LiNbO3-type ZnSnO3 by DFT (r2SCAN) → crystal density 6.86 g/cm³, decomposition energy (negative if stable) 32 meV per atom, cohesive energy per atom 4.39 eV atom⁻¹
Mg2Pb [Fm-3m] by DFT-PBE → crystal density 5.12 g/cm³, decomposition energy (negative if stable) -1 meV per atom, cohesive energy per atom 2.04 eV atom⁻¹, D(E_F) 0.10 per eV per atom; vs expt.: density = 5.1 g/cm³ (antifluorite)
trigonal CaAlSiH [P3m1, no. 156] by r2SCAN+rVV10 → crystal density 2.31 g/cm³, decomposition energy (negative if stable) 4 meV per atom, cohesive energy per atom 3.76 eV atom⁻¹
tetragonal BaAg2Sn2 [I4/mmm, no. 139] by DFT-PBE → crystal density 7.09 g/cm³, decomposition energy (negative if stable) -22 meV per atom, cohesive energy per atom 3.06 eV atom⁻¹, D(E_F) 0.37 per eV per atom; vs expt.: density = 7.47 g/cm³ (ThCr2Si2 type, X-ray density, X-ray diffraction)
TlAlO2 [R32] by DFT (r2SCAN) → crystal density 7.36 g/cm³, decomposition energy (negative if stable) -13 meV per atom, cohesive energy per atom 5.17 eV atom⁻¹
tetragonal LaNiGe3 [I4mm, no. 107] by DFT (LDA) → crystal density 7.74 g/cm³, D(E_F) 0.23 per eV per atom
cubic Hg3Te2Cl2 [I2_13, no. 199] by DFT (r2SCAN) → crystal density 7.28 g/cm³, decomposition energy (negative if stable) -47 meV per atom, cohesive energy per atom 1.75 eV atom⁻¹; vs expt.: density = 7.12 g/cm³ (powder)
IrPtSnP [I4mm] by DFT (r2SCAN) → crystal density 10.63 g/cm³, decomposition energy (negative if stable) 361 meV per atom, cohesive energy per atom 5.13 eV atom⁻¹, D(E_F) 0.55 per eV per atom
tetragonal Al2TeS2 [I4_1md, no. 109] by r2SCAN+rVV10 → crystal density 3.24 g/cm³, decomposition energy (negative if stable) -7 meV per atom, cohesive energy per atom 4.24 eV atom⁻¹
tetragonal LaCoSb2 [P4/nmm, no. 129] by r2SCAN+rVV10 → crystal density 7.53 g/cm³
MnP-type PtSi by DFT (r2SCAN) → crystal density 12.29 g/cm³, decomposition energy (negative if stable) -32 meV per atom, cohesive energy per atom 5.85 eV atom⁻¹, D(E_F) 0.23 per eV per atom; vs expt.: density = 12.394 g/cm³ (MnP type, X-ray density)
Ti2InN MAX phase by DFT (r2SCAN) → crystal density 6.52 g/cm³, decomposition energy (negative if stable) -52 meV per atom, cohesive energy per atom 5.35 eV atom⁻¹, D(E_F) 0.56 per eV per atom; vs expt.: density = 6.54 g/cm³ (hexagonal, X-ray density)
AuCu3-type LuGa3 by DFT (r2SCAN) → crystal density 8.84 g/cm³, decomposition energy (negative if stable) -25 meV per atom, cohesive energy per atom 3.71 eV atom⁻¹, D(E_F) 0.41 per eV per atom
monoclinic Mg4AsCl5 [C2/m, no. 12] by r2SCAN+rVV10 → crystal density 2.68 g/cm³, decomposition energy (negative if stable) 70 meV per atom, cohesive energy per atom 3.49 eV atom⁻¹
Th2RuPtSb4 [P-4m2] by DFT (r2SCAN) → crystal density 10.57 g/cm³, decomposition energy (negative if stable) 179 meV per atom, cohesive energy per atom 4.99 eV atom⁻¹, D(E_F) 0.66 per eV per atom
monoclinic K2Si4O9 [C2, no. 5] by DFT (r2SCAN) → crystal density 2.31 g/cm³, decomposition energy (negative if stable) 20 meV per atom, cohesive energy per atom 5.90 eV atom⁻¹; vs expt.: K2Si4O9 (phase not stated): density = 2.335 g/cm³
orthorhombic BaPd [Cmcm, no. 63] by r2SCAN+rVV10 → crystal density 6.80 g/cm³, decomposition energy (negative if stable) -5 meV per atom, cohesive energy per atom 3.90 eV atom⁻¹, D(E_F) 0.15 per eV per atom
ScHfV2Si2 [P-3m1] by DFT (r2SCAN) → crystal density 6.37 g/cm³, decomposition energy (negative if stable) 227 meV per atom, cohesive energy per atom 5.35 eV atom⁻¹, D(E_F) 0.72 per eV per atom
hexagonal BaCuP [P6_3/mmc, no. 194] by r2SCAN+rVV10 → crystal density 5.58 g/cm³, decomposition energy (negative if stable) -56 meV per atom, cohesive energy per atom 4.20 eV atom⁻¹, D(E_F) 0.11 per eV per atom
LiScO2 [I41/amd] by BEEF-vdW → crystal density 3.34 g/cm³
rhombohedral NaLiMoO4 [R-3, no. 148] by DFT (r2SCAN) → crystal density 2.90 g/cm³, decomposition energy (negative if stable) 26 meV per atom, cohesive energy per atom 5.06 eV atom⁻¹
orthorhombic LiMg8ScO10 [Cmmm, no. 65] by DFT (r2SCAN) → crystal density 3.59 g/cm³, cohesive energy per atom 5.40 eV atom⁻¹
cubic CsBaPt4 [F-43m, no. 216] by r2SCAN+rVV10 → crystal density 13.78 g/cm³, decomposition energy (negative if stable) 55 meV per atom, cohesive energy per atom 5.06 eV atom⁻¹, D(E_F) 0.30 per eV per atom
orthorhombic MgIrP [Pnma, no. 62] by DFT (r2SCAN) → crystal density 9.26 g/cm³, cohesive energy per atom 4.77 eV atom⁻¹, D(E_F) 0.254 per eV per atom